Calculated properties

[r²SCAN] La2Au3Cu (Pmm2), Pt substituting for Au (next to 3 Au), 1 in 12: density of states N(E) averaged over approximately EF ± 0.4 eV = 0.658 states/eV per atom
[HSE] B2 MnNi: density of states N(E) averaged over approximately EF ± 0.4 eV = 0.124 states/eV per atom, spin polarisation near the Fermi level = 98.00 %, largest local spin magnetic moment μ_spin = 4.071 μ_B
[SevenNet-0+D3(BJ) (machine-learned potential)] monoclinic ZrAg2Sr2S5 (C2/m): ΔEf = -1.5 eV per atom
[MACE-MPA-0 (machine-learned potential)] monoclinic Al5Ir2Co2Pt (Cm) (remark: doubtful): V/N = 13 A^3/atom
[LAK] orthorhombic Na2CsP (Pmmn), neutral hydrogen interstitial defect, 32-atom supercell, elemental reference states (remark: doubtful: it includes the strain energy of another functional's geometry): defect formation energy = 0.4 eV
[PBEsol+DMFT] TiHg (P4/mmm), (110) surface, 12.7 Å film: largest long-lived d-shell local moment in the paramagnetic state = 1.203 μ_B, maximum short-time (τ = 0) d-shell moment = 2.028 μ_B, quasiparticle mass enhancement factor m*/mb = 1.933
[HSE] tetragonal ZrHf4C2N3 (I4mm): computed energy band gap = 0.0 eV
[r2SCAN+rVV10] Hf3ZrCo4Ni4In4 (P-43m) (remark: doubtful: it includes the strain energy of another functional's geometry): ΔEf = -0.4 eV per atom